Calculated properties

formula, symmetry, case, theory, remark, result
O interstitial in amorphous In-Ga-Zn-O (In:Ga:Zn = 3:2:1), -, "at a site where it rests at charge 0 as a peroxide ion, with O bonded to In at 2.15 Å, Zn at 2.17 Å, In at 2.55 Å, and O bonded to Ga at 1.88 Å, Zn at 2.19 Å", r2SCAN, "a learned potential made the glass; not checked against measurements, and a related check on crystals missed; one site in one model", (0/2−) level relative to the valence band maximum 0.65 eV
product complex of the gas-phase ligand exchange MoCp2Cl2 + AlH3 → MoHCp2Cl + AlH2Cl, -, spin multiplicity 1, r²SCAN-D4//ωB97X-D3(BJ), not checked against measurements, enthalpy relative to the separated reactants at 298 K -238.4 kJ/mol
Si(111) surface with its remaining dangling bonds terminated by H, -, "reaction GeH4(g) → GeH3* + H* (dissociative adsorption) at two neighbouring top atoms (bare Si and bare Si), lateral cell area of 1.15 nm²", transition-state theory on RPBE//r²SCAN+rVV10, r2SCAN+rVV10 missed its lab check on barriers, log10 of the gas-surface reaction rate in s⁻¹ per free site at a reactant gas pressure of 1 Torr and 400 °C 1.5; log10 of the gas-surface reaction rate in s⁻¹ per free site at a reactant gas pressure of 1 Torr and 600 °C 1.9; log10 of the gas-surface reaction rate in s⁻¹ per free site at a reactant gas pressure of 1 Torr and 800 °C 2.2; log10 of the gas-surface reaction rate in s⁻¹ per free site at a reactant gas pressure of 1 Torr and 1000 °C 2.4
gas-phase dissociative electron attachment e⁻ + Nb(NtBu)Br2 → Nb(NtBu)Br⁻ + Br, -, -, r²SCAN-D4//ωB97X-D3(BJ), not checked against measurements, thermochemical threshold Eth(0 K) 2.87 eV
amorphous InGaZnO4 (cooled at 270 K/ps), -, "O atom (bonded to 1 In, 2 Ga and 1 Zn; 3.88 Å from the defect) at an O vacancy (charge 0; the missing O was bonded to 2 In and 1 Ga; nearest metals In at 1.7 Å, In at 1.8 Å, Ga at 2.4 Å, Ga at 3.5 Å and In at 3.7 Å)", HSE06 on r²SCAN geometries, such values missed their lab check; a learned potential made the glass; includes a lasting rearrangement of the glass, ¹⁷O NMR quadrupolar coupling parameter C_Q -2.96 MHz
amorphous HfSiO₄ network, -, "reaction Si-O + H2 → Si-H + H-O of one molecule with one Si-O bond, post-reaction structure for a 1.62 Å scissile bond chosen as representative, where the attacked silicon had 4 O ligands and the leaving oxygen bound 2 Si at 133° to the bond", r²SCAN+rVV10, a learned potential made the glass; other bonds change too, net Bader charge of the silicon atom under attack 3.12 e; QTAIM charge of the leaving O atom -1.45 e; q_Bader(attacking H of the molecule) -0.65 e; net Bader charge on the transferring H 0.66 e
α-Al2O3, R-3c, "interstitial Au, charge +1, atom: O with 3 Al at 1.77 to 1.87 Å, 1 Au at 2.03 Å and 1 O at 2.29 Å, 2.0 Å from the defect", HSE06 ΔSCF on r²SCAN geometries, such values missed their lab check, ΔEB(O 1s) relative to the perfect crystal -0.40 eV
"(2×2)-O/Ru(0001) (0.25 ML, hcp hollow)", -, "N atom (in H3N2; bonded to H and N, and to 2 Ru of the surface) of the adsorbed product of the step N2H4 → NHNH2* + H* (N2H4 dissociates at a bond to H), coverage 0.99 × 10¹⁴ cm⁻²", RPBE ΔSCF on r²SCAN+rVV10 geometries, not checked against measurements; the product may have lower forms, ΔBE(N 1s) vs. N bonded to 2 H and N in N₂H₄(g) after adding Φ of the adsorbate-free surface -1.53 eV
gaseous cyclo[CH(SiH3)CHCHCHCH], -, "10 Pa partial pressure, N₂ buffer gas at 100 Pa", unimolecular rate theory on CCSD(T)//PBE0-D3(BJ), the same calculation in ωB97M-V missed its lab check on main-group rates; faster routes may be missing, log10 of the upper limit to the total single-step unimolecular decomposition rate in s⁻¹ at 100 °C -22.6; log10 of the upper limit to the total single-step unimolecular decomposition rate in s⁻¹ at 200 °C -13.8; log10 of the upper limit to the total single-step unimolecular decomposition rate in s⁻¹ at 300 °C -8.1; log10 of the upper limit to the total single-step unimolecular decomposition rate in s⁻¹ at 400 °C -4.2; lower-limit temperature for total one-step unimolecular decomposition at 0.01 s⁻¹ 470 °C
free pair of neutral argon and titanium atoms, -, "lowest-energy state found, μ > 0 for Ti(δ+) polarity", scalar-relativistic r²SCAN, -, dipole moment at R = 0.2 Å -2.32 D; dipole moment at R = 0.25 Å -1.63 D; dipole moment at R = 0.3 Å -2.32 D; dipole moment at R = 0.35 Å -2.55 D; dipole moment at R = 0.4 Å 1.95 D; dipole moment at R = 0.45 Å 4.72 D
low quartz (SiO₂), -, "vacancy–F defect pair (V_{Si}–F_{O}), charge 0, spin 1/2, about C1 symmetry, nucleus: O with 1 O at 1.45 Å and 1 Si at 1.69 Å, 2.81 Å from the atom with the most spin", r²SCAN on HSE06 geometries, in a test radical the isotropic part was over 25% off the all-electron value, isotropic ¹⁷O hyperfine constant A_iso -11.4 MHz; ¹⁷O anisotropic HFCC A_aniso (A∥ = A_iso + 2A_aniso) -3.69 MHz
S→Al substitution (S in place of Al) at the Σ3 (111)[11̄0] symmetric tilt GB in CsCl-structure RuAl, -, 0.62 nm² per solute atom, RPBE, not checked against measurements, min E_seg vs. substitutional solute in bulk RuAl (E_seg < 0: segregation favored) -0.50 eV
hexagonal SnZnCa, P6₃/mmc, r²SCAN geometry, LAK, -, ballistic conductance per unit area across the (0001) plane 0.0372 ×10¹⁵ S/m²; ballistic conductance per unit area across the (101̄0) plane 0.0753 ×10¹⁵ S/m²; ballistic conductance per unit area across the (112̄0) plane 0.0771 ×10¹⁵ S/m²; ballistic conductance per unit area across the (101̄1) plane 0.0709 ×10¹⁵ S/m²
adsorbed layer of N(CH₃)₂ on Si-terminated Mo₃Si(110), -, lateral cell area: 1.35 nm², rev-vdW-DF2, "a forced packing, past saturation", work function Φ at 6.7 nm⁻² 3.12 eV; average Bader charge per adsorbate at a coverage of 6.7 nm⁻² -0.73 e; work function Φ at 7.4 nm⁻² 3.27 eV; average Bader charge per adsorbate at a coverage of 7.4 nm⁻² -0.76 e
wet-etch step in which H₃PO₄ in water breaks the Y-O bond of the Y₂O₃ cluster model Y(OH)F(H₂O)-OY(OH)₂(H₂O), -, "3 addl. explicit H2O, 1 M etchant, alt. path (not lowest found), ligand association at the metal first", LC-ωPBE-D3(BJ)/SMD//B3LYP-D4, "this method missed its lab check; rough, as a constrained structure stands in for a saddle; the metal has fewer neighbors than in many solids, so may react far more easily than its film; the metal may hold too few waters; ωB97M-V's barriers on metals are below measured ones; forms with a further bridge, which can be much lower, were left out", ΔG‡ at 25 °C (maximum rise in G from the reactants or any prior minimum) 31.4 kJ/mol
splitting of cyclo[CH(SiH)CHCHCHCH]* into cyclopentadienyl* and SiH* on CsCl-type RuSi(110) with mixed Ru/Si termination, -, -, RPBE//rev-vdW-DF2, not checked against measurements, "reaction energy E_rxn, non-interacting separate adsorbates 0.51 eV"
the reaction Rh(EtCp)(cod)* + O* → Rh(cod)* + cyclo[C(CH2CH3)(O)CHCHCHCH]* on Rh(111), -, "cod: 1,5-cyclooctadiene", RPBE//rev-vdW-DF2, this method puts whole depositions too far uphill, "reaction energy E_rxn, non-interacting separate adsorbates -0.63 eV"
free pair of neutral calcium and selenium atoms, -, "lowest-energy state found, μ > 0 for Se(δ+) polarity", scalar-relativistic r²SCAN, -, dipole moment at R = 1.2 Å -0.79 D; dipole moment at R = 1.3 Å 0.46 D; dipole moment at R = 1.4 Å -0.39 D; dipole moment at R = 1.5 Å -1.52 D; dipole moment at R = 1.6 Å -2.86 D; dipole moment at R = 1.8 Å -5.81 D
monoclinic ordered Hf₀.₅Zr₀.₅O₂, P2₁, "substitutional Bi impurity at the Zr site, ordered alloy", r²SCAN with HSE06 band edges, a further charge may be stable; this method missed its lab check, "maximum stable charge state, q_max 1 e; lowest charge state that is stable -1 e"
"monoclinic HfO₂(1̄11) bearing 2.3 terminal and 2.3 bridging OH groups per nm², after uptake of 1.5 HCl per nm²", -, A = 1.31 nm² per surface cell, r²SCAN+rVV10, -, "average Bader charge, before surface modification, on surface Hf atoms that receive 1 added Cl 2.72 e; mean Bader charge of surface Hf bonded to 1 added Cl, after modification 2.71 e; ⟨d(Hf–O)⟩ of the intact back bonds before modification for surface Hf bonded to 1 of the added Cl atoms 2.144 Å; mean d(Hf–O) of intact back bonds, post-modification, surface Hf with 1 added Cl 2.149 Å"
the reaction Al(CH3)2Cl* + TiCl4* → Al(CH3)2Cl2* + TiCl3* on Al-terminated γ-TiAl(110), -, -, rev-vdW-DF2, "this method missed its lab check; only an estimate, as no saddle converged", activation energy relative to the separately adsorbed reactants 0.98 eV
NH3 adsorbed on Ni/Si-terminated NiSi(111), -, -, r²SCAN+rVV10//rev-vdW-DF2, the same calculation in rev-vdW-DF2 missed its lab check on binding energies, Gibbs free energy change on adsorption (harmonic) at 200 °C and 10 Pa -0.23 eV; Gibbs free energy change on adsorption (harmonic) at 300 °C and 10 Pa 0.00 eV; Gibbs free energy change on adsorption (harmonic) at 400 °C and 10 Pa 0.22 eV
amorphous indium gallium zinc oxide with an atomic ratio of In:Ga:Zn = 1:1:2, -, "O atom (bonded to 1 In and 3 Zn at 1.96 to 2.12 Å), melt-quench model no. 5, without defects", r²SCAN with semicore states, such values missed their lab check; a learned potential made the glass, ¹⁷O NMR quadrupolar coupling parameter C_Q 4.00 MHz
wurtzite ZnO, P6₃mc, "vacancy–Al defect pair (V_{Zn}–Al_{Zn}), charge +1, spin 1, about Cs symmetry, nucleus: O with 4 Zn at 1.95 to 1.99 Å, 3.02 Å from the atom with the most spin, mean of 2 alike", PBEsol on HSE06 geometries, -, isotropic ¹⁷O hyperfine constant A_iso -0.89 MHz; ¹⁷O anisotropic HFCC A_aniso (A∥ = A_iso + 2A_aniso) -3.66 MHz; ¹⁷O nuclear quadrupole coupling e²Qq/h -0.57 MHz; N↑ − N↓ in the atom's Voronoi cell 0.047 electrons